Computed values

According to r2SCAN, a (110) slab of tetragonal Sc5ZrAu4 in P4/mmm, no. 123 (7.0-Å-thick slab) has an E_surf of 1.2 J m⁻². At the r2SCAN+SOC level, a (010) slab of orthorhombic Mg4La2IrRh in Amm2, no. 38 (4.1-Å-thick slab) (remark: doubtful: it includes the strain energy of another functional's geometry) shows an E_surf of 0.8 J m⁻². At the PBEsol level, the (110) surface of In2PBi in I-42d (8.9 Å film) shows an E_surf of 0.4 J m⁻². According to rev-vdW-DF2, the (101) surface of Fe4Al3 in I4/mmm (8.7 Å film) (remark: doubtful: it includes the strain energy of another functional's geometry) has an E_surf of 2.4 J m⁻². At the rMS-RPBEl level, the (100) surface of LaCuCoP2 in I-4m2 (3.9 Å film) (remark: doubtful: it includes the strain energy of another functional's geometry) shows an E_surf of 1.0 J m⁻². At the rVV10 level, the (110) surface of TaRu3Al2 in P4/mmm (8.7 Å film) (remark: doubtful: it includes the strain energy of another functional's geometry) shows an E_surf of 2.5 J m⁻². According to PBEsol, a (001) slab of tetragonal CrNi2 in I4/mmm, no. 139 (10.7-Å-thick slab) has an E_surf of 2.6 J m⁻². According to r2SCAN, the (111) surface of Sc6Si2C in Fm-3m (5.0 Å film) has an E_surf of 1.3 J m⁻². At the MACE-MPA-0 (machine-learned potential) level, a (010) slab of orthorhombic Ti3Sn in Cmcm, no. 63 (5.2-Å-thick slab) shows an E_surf of 1.4 J m⁻². At the HISS+SOC level, a (11-20) slab of hexagonal GaAl5 in P-6m2, no. 187 (4.3-Å-thick slab) (remark: doubtful: it includes the strain energy of another functional's geometry) shows an E_surf of 1.0 J m⁻². At the LDA level, a (001) slab of orthorhombic W2Cr in Cmcm, no. 63 (4.3-Å-thick slab) (remark: doubtful: it includes the strain energy of another functional's geometry) shows an E_surf of 3.4 J m⁻². According to r2SCAN, a (001) slab of monoclinic Ca2Pd6Sb in C2/m, no. 12 (12.1-Å-thick slab) has an E_surf of 1.1 J m⁻². According to r2SCAN, a (010) slab of monoclinic RbLiCd3O4 in Cm, no. 8 (7.3-Å-thick slab) (remark: doubtful: it includes the strain energy of another functional's geometry) has an E_surf of 0.8 J m⁻². At the r2SCAN level, a (11-20) slab of rhombohedral chromium aluminium carbide in R-3m, no. 166 (4.2-Å-thick slab) shows an E_surf of 2.2 J m⁻². At the r2SCAN+rVV10 level, the (100) surface of Cs2RuO2Cl4 in I4/mmm (14.5 Å film) shows an E_surf of 0.2 J m⁻². At the SG4 level, the (11-20) surface of Ti4InSnC2 in P-6m2 (7.8 Å film) (remark: doubtful: it includes the strain energy of another functional's geometry) shows an E_surf of 2.4 J m⁻². According to r2SCAN, a (100) slab of tetragonal Np2Pt2In in P4/mbm, no. 127 (3.8-Å-thick slab) (remark: doubtful: it includes the strain energy of another functional's geometry) has an E_surf of 1.3 J m⁻². At the r2SCAN level, a (110) slab of tetragonal Ru3RhAl4 in P4/mmm, no. 123 (4.2-Å-thick slab) shows an E_surf of 2.5 J m⁻². At the r2SCAN+D3(BJ) level, a (001) slab of tetragonal Ti4VN4 in I4/m, no. 87 (8.4-Å-thick slab) shows an E_surf of 2.2 J m⁻². According to PBEsol, a (11-20) slab of hexagonal PtAuAg2 in P-6m2, no. 187 (4.2-Å-thick slab) has an E_surf of 1.5 J m⁻². At the PBEsol level, a (010) slab of orthorhombic Hf2ZrCoCu2Al3 in Amm2, no. 38 (5.6-Å-thick slab) shows an E_surf of 2.3 J m⁻². At the r2SCAN level, a (110) slab of tetragonal Mg4Au3Ga in P4/mmm, no. 123 (4.6-Å-thick slab) shows an E_surf of 0.8 J m⁻². At the rev-vdW-DF2 level, the (11-20) surface of CsRhSe2 in P-3m1 (7.7 Å film) (remark: doubtful: it includes the strain energy of another functional's geometry) shows an E_surf of 0.6 J m⁻². At the PBEsol level, a (100) slab of tetragonal HfTiNb2Ge2 in I4mm, no. 107 (3.8-Å-thick slab) shows an E_surf of 2.3 J m⁻². At the HSE06 level, a (101) slab of tetragonal Y5PdIn4 in P4/mmm, no. 123 (13.8-Å-thick slab) (remark: doubtful: it includes the strain energy of another functional's geometry) shows an E_surf of 1.2 J m⁻². According to PET-MAD-S 1.6 (machine-learned potential), a (101) slab of tetragonal CaCu4Zn4 in I4/m, no. 87 (3.8-Å-thick slab) has an E_surf of 1.2 J m⁻². According to PET-OMat-S (machine-learned potential), a (110) slab of tetragonal Zr2Ti2CrN5 in I4mm, no. 107 (8.7-Å-thick slab) (remark: not the ground state) has an E_surf of 0.9 J m⁻². According to r2SCAN, a (001) slab of cubic lead disulfide in Pa-3, no. 205 (10.3-Å-thick slab) has an E_surf of 0.2 J m⁻². According to HSE06, a (001) slab of monoclinic SrAg2Te2 in C2/c, no. 15 (13.5-Å-thick slab) has an E_surf of 0.1 J m⁻². According to r2SCAN, the (11-20) surface of MoRuIrO6 in P3m1 (6.9 Å film) (remark: doubtful) has an E_surf of 1.5 J m⁻². At the rMS-RPBEl level, the (110) surface of Zr2NbIn in P4/mmm (7.5 Å film) (remark: doubtful: it includes the strain energy of another functional's geometry) shows an E_surf of 1.6 J m⁻². According to HSE06, a (001) slab of orthorhombic V2Rh3 in Immm, no. 71 (6.9-Å-thick slab) (remark: doubtful: it includes the strain energy of another functional's geometry) has an E_surf of 2.3 J m⁻².